{"formula": "second transition state in the aqueous cleavage of the Si-N bond of Si(NHSiH3)2(OH)-NHSiH3 (a cluster model of silicon nitride) by HF with H3O⁺", "case": "3 further explicit waters, etchant at 1 mol/L, its parts already together, associative path; at this point: H transfer", "xc": "B3LYP-D4/C-PCM", "Si-N distance (bond to the leaving group) [Å]": 1.978, "magnitude of the imaginary frequency [cm-1]": 898}
{"formula": "the second intermediate in the aqueous cleavage of the Si-N bond of SiF3-NHSiH3 (a cluster model of silicon nitride) by water (helped by ethylenediamine)", "case": "3 further explicit waters, etchant at 1 mol/L, associative path; at this point: adduct", "xc": "B3LYP-D4/C-PCM", "Si-N distance (bond to the leaving group) [Å]": 1.724, "Si-O distance (new bond) [Å]": 1.659, "angle between the new bond and the bond to the leaving group [degrees]": 124}
{"formula": "second transition state for Si–N bond breaking in SiCN etching by liquid water (cluster model Si(NH2)3-N(CH3)2)", "case": "3 further explicit waters, in pure water, associative path; at this point: Si-N breaks", "xc": "B3LYP-D4/C-PCM", "Si-N distance (bond to the leaving group) [Å]": 2.712, "magnitude of the imaginary frequency [cm-1]": 50}
{"formula": "first saddle point on the reaction path for Si–N bond rupture by HF in water-solvated Si(OH)3-N(CH3)2 (cluster model for SiCN)", "case": "3 further explicit waters, etchant at 1 mol/L, associative path; at this point: Si-F forms", "xc": "B3LYP-D4/C-PCM", "Si-N distance (bond to the leaving group) [Å]": 1.889, "magnitude of the imaginary frequency [cm-1]": 162, "Si-F distance (forming bond) [Å]": 2.374, "angle between the forming bond and the bond to the leaving group [degrees]": 180}